Calculated properties

At the r2SCAN meta-GGA level, Al-site Re in Ni₂Al₃ (space group P-3m1) (most stable of the symmetry-inequivalent sites, chemical-potential limits from the pure elements or the onset of spontaneous vacancies, other compounds neglected) (remark: not checked against measurements) shows a dissolution energy of Re from bulk Re (Ni-rich) of 1.54 eV and a dissolution energy of Re from bulk Re (Al-rich) of 2.61 eV. According to optB86b-vdW on r2SCAN geometries, Mo-site vanadium in MoC (space group P-6m2) (remark: not checked against measurements) has a defect formation energy of dissolved V, chemical potentials fixed by bulk V and bulk Mo of 0.08 eV. According to r2SCAN on r2SCAN+rVV10 geometries, one triplet O2 molecule in amorphous phase of HfO₂ (at the minimum-energy site of one simulation cell, centre 1.62 Å from the closest atom of the guest-free glass, closest contact O···Hf = 2.27 Å) (remark: not checked against measurements; a learned potential made the glass; bonds of the glass change; the search can miss sites where the gas takes an electron or reacts) has an incorporation energy E_inc (free-gas reference, negative means bound) of 2.10 eV. At the r2SCAN+rVV10 on rescaled r2SCAN geometries level, one C atom captured by the Ru monovacancy in Ru₂Al₃ (space group I4/mmm) (C next to 4 Ru and 1 Al, one Al atom moved from its own site to a site of Ru, including the vacancy's formation, C taken from diamond, removed Ru referred to the pure element) (remark: not checked against measurements) shows a heat of solution without zero-point correction of 3.85 eV. According to PBEsol on r2SCAN geometries, Al-site K in IrAl (space group Pm-3m) (remark: not checked against measurements; may not be converged with the cell's size) has a defect formation energy of dissolved K, chemical potentials fixed by bulk K and bulk Al of 5.48 eV. At the optB86b-vdW on r2SCAN geometries level, W-site Ir in WSi₂ (space group I4/mmm) (Δμi ≤ 0 and vacancy E_f ≥ 0 as the only bounds on the rich limits, no limits from other compounds) (remark: not checked against measurements; may not be converged with the cell's size) shows a dissolution energy of Ir from bulk Ir (W-rich) of 1.17 eV and a dissolution energy of Ir from bulk Ir (Si-rich) of 0.24 eV. According to PBE0-D3(BJ) on r2SCAN+rVV10 geometries, one H2O molecule in amorphous phase of ZnSnO₃ (at the minimum-energy site of one simulation cell, centre 1.4 Å from the closest atom of the guest-free glass, closest contact H···O = 1.35 Å) (remark: not checked against measurements; a learned potential made the glass; bonds of the glass change; for the intact gas, which may also react with the glass; the energy may include a settling of the glass) has an incorporation energy E_inc (free-gas reference, negative means bound) of -0.46 eV. According to PBEsol on r2SCAN geometries, Ta-site vanadium in Ta₂C (space group P-3m1) (Δμi ≤ 0 and vacancy E_f ≥ 0 as the only bounds on the rich limits, no limits from other compounds) (remark: not checked against measurements) has a dissolution energy of V from bulk V (Ta-rich) of 0.51 eV and a dissolution energy of V from bulk V (C-rich) of -0.49 eV. According to PBEsol on r2SCAN geometries, N-site Si in Nb₄N₃ (space group I4/mmm) (energetically preferred site among the inequivalent ones) (remark: not checked against measurements) has a defect formation energy of dissolved Si, chemical potentials set by bulk Si and N₂ of 5.44 eV. According to rev-vdW-DF2 on r2SCAN+rVV10 geometries, one triplet O2 molecule in amorphous phase of Ta₃N₅ (at the minimum-energy site of one simulation cell, centre 2.27 Å from the closest atom of the guest-free glass, closest contact O···Ta = 2.28 Å) (remark: not checked against measurements; a learned potential made the glass; the search can miss sites where the gas takes an electron or reacts; for the intact gas, which may also react with the glass; the gas is partly an ion, which semilocal DFT favours; some of the gas's spin passes to the glass) has an incorporation energy E_inc (free-gas reference, negative means bound) of 0.64 eV. At the r2SCAN meta-GGA level, an isolated Ge atom dissolved in sp²-bonded a-BN (q = +1, midgap Fermi level, mean over the most stable site in each supercell) (remark: not checked against measurements; the glass is a bond-switching model; the guest binds to a flaw of the glass in some cells; the glass settled further in some cells) shows a dissolution energy relative to bulk Ge of 0.91 eV and a solution energy relative to a free germanium atom of -2.97 eV. At the RPBE on rescaled r2SCAN geometries level, interstitial B in Pd2Si (space group P-62m) (most stable site, B taken from α-rhombohedral B) (remark: not checked against measurements) shows a heat of solution without zero-point correction of 0.97 eV. According to r2SCAN meta-GGA, Sc-site Nb in ScAl (space group Pm-3m) (Δμi ≤ 0 and vacancy E_f ≥ 0 as the only bounds on the rich limits, no limits from other compounds) (remark: not checked against measurements) has a dissolution energy of Nb from bulk Nb (Sc-rich) of 1.08 eV and a dissolution energy of Nb from bulk Nb (Al-rich) of 0.10 eV. At the r2SCAN+rVV10 level, one HF molecule in amorphous phase of GeSe₂ (at the minimum-energy site of one simulation cell, centre 2.86 Å from the closest atom of the guest-free glass, closest contact H···Se = 2.14 Å) (remark: not checked against measurements; a learned potential made the glass) shows an incorporation energy E_inc (free-gas reference, negative means bound) of -0.61 eV and a ZPE term in the dissolution energy of 0.05 eV. According to PBE0-D3(BJ) on r2SCAN+rVV10 geometries, one Ne atom in amorphous phase of Zr₂Al₂O₇ (at the minimum-energy site of one simulation cell, centre 2.26 Å from the closest atom of the guest-free glass, closest contact Ne···O = 2.45 Å) (remark: not checked against measurements; a learned potential made the glass) has an incorporation energy E_inc (free-gas reference, negative means bound) of 0.43 eV. At the RPBE on r2SCAN geometries level, Ag on Ti's site in TiSi (space group Pnma) (rich limits set by the pure elements or spontaneous vacancies, ignoring other compounds) (remark: not checked against measurements) shows a dissolution energy of Ag from bulk Ag (Ti-rich) of 3.25 eV and a dissolution energy of Ag from bulk Ag (Si-rich) of 1.77 eV.